Computed values

crystal & symmetry & method & result \\
\hline
Ag4PoSe & Amm2, #38 & r2SCAN & ε2 at 0.5 eV excluding the intraband (Drude) term 7.3; ε2 at 0.75 eV excluding the intraband (Drude) term 7.7; ε2 at 1 eV excluding the intraband (Drude) term 11; ε2 at 1.25 eV excluding the intraband (Drude) term 12; ε2 at 1.5 eV excluding the intraband (Drude) term 10; ε2 at 2 eV excluding the intraband (Drude) term 8.0 \\
Ti3Ru4Al & I4/mmm, #139 & r2SCAN & ε2 at 3 eV excluding the intraband (Drude) term 29; ε2 at 5 eV excluding the intraband (Drude) term 12 \\
AgAuZn & Cm, #8 & r2SCAN & formation energy from the elements -0.12 eV/atom \\
Gd3BiO4Br4 & Amm2 & r2SCAN+rVV10 & principal EFG component Vzz at the Bi site -19.6 ×10²¹ V/m²; (Vxx − Vyy)/Vzz at the Bi site 0.09; magnitude of the Bi quadrupole coupling constant 201 MHz; highest-frequency Bi NQR line 33.4 MHz \\
AgCrTiS4 & P21/m & r2SCAN & computed band gap Eg 0.00 eV \\
KAuC2 & P4/mmm, #123 & r2SCAN & energy separation between the two highest valence bands 0.00 eV \\
alpha-HfW2O8 & - & r2SCAN & 11 component of the elastic stiffness tensor in Voigt notation 160 GPa; 12 component of the elastic stiffness tensor in Voigt notation 73.7 GPa; 44 component of the elastic stiffness tensor in Voigt notation 29.5 GPa \\
K2NaVI6 & R-3, #148 & r2SCAN+U+rVV10 & net magnetization 0.20 μB per atom \\
LaMnCoC2 & I-4m2, #119 & r2SCAN & density of states at the Fermi energy 0.36 per eV per atom \\
Rb4Ag2SbP & Amm2, #38 & r2SCAN+rVV10 & electron band mass 0.43 m0 \\
La3RuPt2 & P4/mmm & r2SCAN & mean atomic volume 23.7 Å³/atom \\
Ga2Se3 & I41md, #109 & r2SCAN+rVV10 shifted to the HSE06 gap & absorption threshold for vertical transitions at α = 1 μm⁻¹ 2.86 eV; computed absorption onset relative to the band gap 0.05 eV; absorption threshold for vertical transitions at α = 10 μm⁻¹ 3.65 eV; optical absorption coefficient for vertical transitions at a wavelength of 589 nm 0.00 per μm; ideal PCE at 0.5 μm absorber thickness (direct transitions only) 5.9 % \\